Calculated properties

At the transition-state theory on PBEsol with r2SCAN+rVV10's prefactor level, Al₁ on 3% biaxially strained (tensile) monolayer WS₂ (remark: the same calculation in r2SCAN+rVV10 missed its lab check on barriers) shows a site-to-site jump frequency per path along the easiest direction at 25 °C of 3.7e+07 s⁻¹, a site-to-site jump frequency per path along the easiest direction at 100 °C of 3.8e+08 s⁻¹, a site-to-site jump frequency per path along the easiest direction at 250 °C of 5.6e+09 s⁻¹ and a site-to-site jump frequency per path along the easiest direction at 400 °C of 2.5e+10 s⁻¹.
At the transition-state theory on RPBE with r2SCAN+rVV10's prefactor level, a single Ti adatom on Mo(110) under 1.5% of biaxial tension (remark: not checked against measurements) shows a site-to-site jump frequency per path along the easiest direction at 25 °C of 8.9e+06 s⁻¹, a site-to-site jump frequency per path along the easiest direction at 100 °C of 1.1e+08 s⁻¹, a site-to-site jump frequency per path along the easiest direction at 250 °C of 2.1e+09 s⁻¹ and a site-to-site jump frequency per path along the easiest direction at 400 °C of 1.1e+10 s⁻¹.
According to transition-state theory on RPBE with PBEsol's prefactor, a single Mn adatom on Rh(111) under 3% of biaxial compression (remark: not checked against measurements) has a site-to-site jump frequency per path along the easiest direction at 25 °C of 5.5e+10 s⁻¹.
According to transition-state theory on RPBE with r2SCAN+rVV10's prefactor, an isolated W adatom on W(110) with in-surface Zr at a concentration of 1/4 ML (remark: not checked against measurements; the added element's arrangement is assumed) has a site-to-site jump frequency per path along the easiest direction at 25 °C of 6.8e-28 s⁻¹, a site-to-site jump frequency per path along the easiest direction at 100 °C of 6.6e-20 s⁻¹, a site-to-site jump frequency per path along the easiest direction at 250 °C of 8.4e-11 s⁻¹ and a site-to-site jump frequency per path along the easiest direction at 400 °C of 9.4e-06 s⁻¹.
According to transition-state theory on r2SCAN+rVV10, one Ni adatom on the Au(111) surface biaxially compressed by 1.5% (remark: not checked against measurements; only a scale, as the barrier is under 3 kT) has a site-to-site jump frequency per path along the easiest direction at 250 °C of 1.8e+11 s⁻¹ and a site-to-site jump frequency per path along the easiest direction at 400 °C of 3.4e+11 s⁻¹.
At the transition-state theory on HSE06//r2SCAN+rVV10 with r2SCAN+rVV10's prefactor level, a single chromium adatom on a bare GaN(10-10) surface (remark: the same calculation in r2SCAN+rVV10 missed its lab check on barriers; the adatom is metastable, as it's lower once it enters or rearranges the surface; assumes that the spin changes freely along the path; the prefactor is assumed, and may be tenfold off) shows a site-to-site jump frequency per path along the easiest direction at 25 °C of 38000 s⁻¹, a site-to-site jump frequency per path along the easiest direction at 100 °C of 1.8e+06 s⁻¹, a site-to-site jump frequency per path along the easiest direction at 250 °C of 1.5e+08 s⁻¹ and a site-to-site jump frequency per path along the easiest direction at 400 °C of 1.7e+09 s⁻¹.
According to transition-state theory on r2SCAN+rVV10 with PBEsol's prefactor, a single Si atom adsorbed on Zr(0001) (remark: this method missed its lab check on barriers; the slab's magnetism may be an artefact; only a scale, as the barrier is under 3 kT) has a site-to-site jump frequency per path along the easiest direction at 100 °C of 4.1e+11 s⁻¹, a site-to-site jump frequency per path along the easiest direction at 250 °C of 8.9e+11 s⁻¹ and a site-to-site jump frequency per path along the easiest direction at 400 °C of 1.4e+12 s⁻¹.
At the transition-state theory on PBEsol with r2SCAN+rVV10's prefactor level, a single P atom adsorbed on Ru(0001) (remark: the same calculation in r2SCAN+rVV10 missed its lab check on barriers) shows a site-to-site jump frequency per path along the easiest direction at 25 °C of 93000 s⁻¹, a site-to-site jump frequency per path along the easiest direction at 100 °C of 3.5e+06 s⁻¹, a site-to-site jump frequency per path along the easiest direction at 250 °C of 2.1e+08 s⁻¹ and a site-to-site jump frequency per path along the easiest direction at 400 °C of 2.1e+09 s⁻¹.
At the transition-state theory on HSE06//r2SCAN+rVV10 with r2SCAN+rVV10's prefactor level, an isolated Ni adatom on clean β-Si₃N₄(0001) (remark: the same calculation in r2SCAN+rVV10 missed its lab check on barriers; the program warned about an electronic state; functionals disagree on its spin; the surface is metastable, as it has a lower form) shows a site-to-site jump frequency per path along the easiest direction at 25 °C of 2e-06 s⁻¹, a site-to-site jump frequency per path along the easiest direction at 100 °C of 0.010 s⁻¹, a site-to-site jump frequency per path along the easiest direction at 250 °C of 160 s⁻¹ and a site-to-site jump frequency per path along the easiest direction at 400 °C of 36000 s⁻¹.
At the transition-state theory on r2SCAN+rVV10 level, a single Ag atom adsorbed on Al(110) (remark: this method missed its lab check on barriers) shows a site-to-site jump frequency per path along the easiest direction at 25 °C of 4500 s⁻¹, a site-to-site jump frequency per path along the easiest direction at 100 °C of 250000 s⁻¹, a site-to-site jump frequency per path along the easiest direction at 250 °C of 2.5e+07 s⁻¹ and a site-to-site jump frequency per path along the easiest direction at 400 °C of 3.3e+08 s⁻¹.
According to transition-state theory on r2SCAN+rVV10, one boron atom adsorbed on a 1T-phase HfS₂ monolayer (remark: this method missed its lab check on barriers; may depend on the cell and k-mesh; the prefactor is assumed, and may be tenfold off) has a site-to-site jump frequency per path along the easiest direction at 25 °C of 300000 s⁻¹, a site-to-site jump frequency per path along the easiest direction at 100 °C of 1.1e+07 s⁻¹, a site-to-site jump frequency per path along the easiest direction at 250 °C of 7.3e+08 s⁻¹ and a site-to-site jump frequency per path along the easiest direction at 400 °C of 8e+09 s⁻¹.
At the transition-state theory on rev-vdW-DF2 with r2SCAN+rVV10's prefactor level, a single Pd adatom on the bare wurtzite ZnO(10-10) surface (remark: the same calculation in r2SCAN+rVV10 missed its lab check on barriers) shows a site-to-site jump frequency per path along the easiest direction at 25 °C of 8.6e+06 s⁻¹, a site-to-site jump frequency per path along the easiest direction at 100 °C of 9.8e+07 s⁻¹, a site-to-site jump frequency per path along the easiest direction at 250 °C of 1.6e+09 s⁻¹ and a site-to-site jump frequency per path along the easiest direction at 400 °C of 7.5e+09 s⁻¹.
At the transition-state theory on RPBE with PBEsol's prefactor level, a single Ni atom adsorbed on Pd(111) (remark: the same calculation in r2SCAN+rVV10 missed its lab check on barriers; the slab's magnetism may be an artefact; only a scale, as the barrier is under 3 kT) shows a site-to-site jump frequency per path along the easiest direction at 250 °C of 1.5e+11 s⁻¹ and a site-to-site jump frequency per path along the easiest direction at 400 °C of 2.8e+11 s⁻¹.
According to transition-state theory on rev-vdW-DF2 with r2SCAN+rVV10's prefactor, one fluorine atom adsorbed on a 1T-phase PtSe₂ monolayer (remark: the same calculation in r2SCAN+rVV10 missed its lab check on barriers) has a site-to-site jump frequency per path along the easiest direction at 25 °C of 9.7e+08 s⁻¹, a site-to-site jump frequency per path along the easiest direction at 100 °C of 5.6e+09 s⁻¹, a site-to-site jump frequency per path along the easiest direction at 250 °C of 4.1e+10 s⁻¹ and a site-to-site jump frequency per path along the easiest direction at 400 °C of 1.3e+11 s⁻¹.
At the transition-state theory on rev-vdW-DF2 level, a single Ir adatom on monolayer 1T-SnS2 (remark: the same calculation in r2SCAN+rVV10 missed its lab check on barriers; the prefactor is assumed, and may be tenfold off) shows a site-to-site jump frequency per path along the easiest direction at 25 °C of 1.4e-24 s⁻¹, a site-to-site jump frequency per path along the easiest direction at 100 °C of 4.1e-17 s⁻¹, a site-to-site jump frequency per path along the easiest direction at 250 °C of 1.4e-08 s⁻¹ and a site-to-site jump frequency per path along the easiest direction at 400 °C of 0.00082 s⁻¹.
According to transition-state theory on RPBE with r2SCAN+rVV10's prefactor, a single Zr atom adsorbed on Pt(100) (remark: the same calculation in r2SCAN+rVV10 missed its lab check on barriers) has a site-to-site jump frequency per path along the easiest direction at 25 °C of 3.9e-11 s⁻¹, a site-to-site jump frequency per path along the easiest direction at 100 °C of 1.6e-06 s⁻¹, a site-to-site jump frequency per path along the easiest direction at 250 °C of 0.27 s⁻¹ and a site-to-site jump frequency per path along the easiest direction at 400 °C of 220 s⁻¹.
At the transition-state theory on RPBE with r2SCAN+rVV10's prefactor level, a single tungsten adatom on Cu(111) whose surface layer is a quarter Sb (remark: not checked against measurements; the adatom is metastable, as it's lower once it enters or rearranges the surface; functionals disagree on its spin; the added element's arrangement is assumed) shows a site-to-site jump frequency per path along the easiest direction at 25 °C of 4600 s⁻¹, a site-to-site jump frequency per path along the easiest direction at 100 °C of 290000 s⁻¹, a site-to-site jump frequency per path along the easiest direction at 250 °C of 3.2e+07 s⁻¹ and a site-to-site jump frequency per path along the easiest direction at 400 °C of 4.4e+08 s⁻¹.
At the transition-state theory on rev-vdW-DF2 with r2SCAN+rVV10's prefactor level, a single Fe atom adsorbed on clean orthorhombic NiSi(010) (Pnma axes, b shortest) (remark: the same calculation in r2SCAN+rVV10 missed its lab check on barriers; probably depends on the cell's size; functionals disagree on its spin; the thin slab distorts; the surface is metastable, as it has a lower form) shows a site-to-site jump frequency per path along the easiest direction at 25 °C of 1.6e-09 s⁻¹, a site-to-site jump frequency per path along the easiest direction at 100 °C of 3.5e-05 s⁻¹, a site-to-site jump frequency per path along the easiest direction at 250 °C of 3.1 s⁻¹ and a site-to-site jump frequency per path along the easiest direction at 400 °C of 1700 s⁻¹.
According to transition-state theory on r2SCAN+rVV10, a single In adatom on Si(111), with one Cl on each top Si atom (remark: this method missed its lab check on barriers; may depend on the cell and k-mesh) has a site-to-site jump frequency per path along the easiest direction at 25 °C of 1e+10 s⁻¹ and a site-to-site jump frequency per path along the easiest direction at 100 °C of 2.7e+10 s⁻¹.
According to transition-state theory on rev-vdW-DF2 with r2SCAN+rVV10's prefactor, one Pt adatom on graphene stretched biaxially by 3% (remark: the same calculation in r2SCAN+rVV10 missed its lab check on barriers; only a scale, as the barrier is under 3 kT) has a site-to-site jump frequency per path along the easiest direction at 400 °C of 1.3e+11 s⁻¹.
According to transition-state theory on rev-vdW-DF2 with r2SCAN+rVV10's prefactor, a single hydrogen adatom on a bare MgO(100) surface (remark: the same calculation in r2SCAN+rVV10 missed its lab check on barriers; the program warned about an electronic state) has a site-to-site jump frequency per path along the easiest direction at 25 °C of 1.8e+09 s⁻¹, a site-to-site jump frequency per path along the easiest direction at 100 °C of 1.6e+10 s⁻¹, a site-to-site jump frequency per path along the easiest direction at 250 °C of 2.2e+11 s⁻¹ and a site-to-site jump frequency per path along the easiest direction at 400 °C of 9.9e+11 s⁻¹.
According to transition-state theory on rev-vdW-DF2 with r2SCAN+rVV10's prefactor, a single Ge adatom on bare TaC(100) (remark: the same calculation in r2SCAN+rVV10 missed its lab check on barriers) has a site-to-site jump frequency per path along the easiest direction at 25 °C of 1600 s⁻¹, a site-to-site jump frequency per path along the easiest direction at 100 °C of 99000 s⁻¹, a site-to-site jump frequency per path along the easiest direction at 250 °C of 1.1e+07 s⁻¹ and a site-to-site jump frequency per path along the easiest direction at 400 °C of 1.5e+08 s⁻¹.
According to transition-state theory on r2SCAN+rVV10, one zinc atom adsorbed on a 1T-phase ZrS₂ monolayer (remark: this method missed its lab check on barriers; a lower route may have been missed; may depend on the cell and k-mesh) has a site-to-site jump frequency per path along the easiest direction at 25 °C of 4.8e+08 s⁻¹, a site-to-site jump frequency per path along the easiest direction at 100 °C of 3.4e+09 s⁻¹, a site-to-site jump frequency per path along the easiest direction at 250 °C of 3.2e+10 s⁻¹ and a site-to-site jump frequency per path along the easiest direction at 400 °C of 1.1e+11 s⁻¹.
At the transition-state theory on PBEsol with r2SCAN+rVV10's prefactor level, a single Ni atom adsorbed on Re(0001) (remark: the same calculation in r2SCAN+rVV10 missed its lab check on barriers) shows a site-to-site jump frequency per path along the easiest direction at 25 °C of 160000 s⁻¹, a site-to-site jump frequency per path along the easiest direction at 100 °C of 4.9e+06 s⁻¹, a site-to-site jump frequency per path along the easiest direction at 250 °C of 2.5e+08 s⁻¹ and a site-to-site jump frequency per path along the easiest direction at 400 °C of 2.2e+09 s⁻¹.